DFT results

Q: What does DFT-r2SCAN give for Mg2WFe (space group Cmcm)?
A: The net magnetic moment is 0.00 μB/atom.

Q: What does DFT-r2SCAN give for Ti3Nb2Sb (space group P321)?
A: The net magnetic moment is 0.00 μB/atom.

Task: estimate the DFT-r2SCAN result for Ca2PdZrO6 (space group P21/m).
Answer: net magnetic moment 0.00 μB/atom

Q: What does r2SCAN+rVV10 give for tetragonal NiCuCd₂Zn₂ (space group P4mm)?
A: The net magnetic moment is 0.00 μB/atom.

Task: estimate the DFT-r2SCAN result for hexagonal Co₁₅Ni₂Pd (space group P-62m).
Answer: net magnetic moment 1.58 μB/atom

Q: What does r2SCAN+rVV10 give for cubic Nb₄Mn₈AlSn₃ (space group Pm-3m)?
A: The net magnetic moment is 1.38 μB/atom.

Task: estimate the r2SCAN+rVV10 result for Hg2TeSe (space group P2/m).
Answer: net magnetic moment 0.00 μB/atom

Task: estimate the r2SCANh result for FeVO4 (space group Cc).
Answer: net magnetic moment 0.00 μB/atom

Task: estimate the r2SCAN+U result for rhombohedral NaY₃FeOs₃O₁₄ (space group R-3m).
Answer: net magnetic moment 0.00 μB/atom

Q: What does DFT-r2SCAN give for Ag2AlBO4 (space group P21/c)?
A: The net magnetic moment is 0.00 μB/atom.

Task: estimate the DFT-r2SCAN result for Al2WO5 (space group P21/c).
Answer: net magnetic moment 0.00 μB/atom

Q: What does r2SCAN+rVV10 give for monoclinic CoBTe₃ (space group P2₁)?
A: The net magnetic moment is 0.00 μB/atom.

Task: estimate the r2SCAN+rVV10 result for triclinic Hg₃(BH₄)₂Te₂ (space group P1).
Answer: net magnetic moment 0.00 μB/atom

Q: What does r2SCAN+rVV10 give for triclinic Nb₂SeO₆ (space group P-1)?
A: The net magnetic moment is 0.00 μB/atom.

Q: What does r2SCAN+rVV10 give for orthorhombic TaFe₂As₃ (space group Pnma)?
A: The net magnetic moment is 0.83 μB/atom.

Task: estimate the DFT-r2SCAN result for tetragonal La₃Mn₂PN₄ (space group P4/mmm).
Answer: net magnetic moment 0.00 μB/atom